r²SCAN+rVV10 predicts that the band of the antisymmetric C-H stretch of CH3 bonded to N (3 modes per cell) at the reacting site after the step SiMe3(NMe2) → SiMe3* + NMe2* on Mo(110), with half a layer of O in threefold hollows (2×1) (1.1 nm² cell) (remark: not checked against measurements; the product may have lower forms) has an infrared intensity (per cell, field normal to the surface) of 6.7 km/mol.